Computed values

At the transition-state theory on HSE06-D3(BJ)//r2SCAN+rVV10 level, the etch step (*CH2)(*O)2SiF + HF(g) + NH3(g) → (*O)2SiF2 + *CH3 + NH3(g) (HF breaking the Si-C back bond, with NH3 as the proton's relay; CH2 in place of one of the site's O neighbours) on α-cristobalite SiO2(101) with 4.9 single silanols per nm² (1.63 nm² cell) (remark: r2SCAN+rVV10 missed its lab check on barriers) shows a common logarithm of the elementary-step rate constant in s⁻¹ at 25 °C, referenced to the adsorbed state of -27.0, a common logarithm of the elementary-step rate constant in s⁻¹ at 250 °C, referenced to the adsorbed state of -10.2 and a common logarithm of the elementary-step rate constant in s⁻¹ at 600 °C, referenced to the adsorbed state of -1.2.